Simulation summary

HSE06 run on Cd3HgTe4 in P-4m2, (114) facet, Cd3HgTe4 termination above Cd3HgTe4, from the bulk band edges finished: ionization energy = 5.60 eV
HSE06 run on Cu9O2(PO4)4(OH)2 in P-1, (001) surface, ending in O (out of CuO) over CuO, P (out of OP), half a plane of O, half a plane of O, O (out of OP), H, Cu, Cu (out of CuO) and O, from the bulk band edges finished: ionization energy = 8.03 eV
HSE06 run on Ba2O11Te2V2 in P2_1/m, (100) facet, O (out of VO) termination above O, V (out of VO) and O, from the bulk band edges finished: ionization energy = 8.77 eV
r2SCAN run on Cu2SSe3SiZn in Cm, (11-1) facet, a half-occupied layer of Zn termination above Se, from the bulk band edges finished: ionization energy = 4.89 eV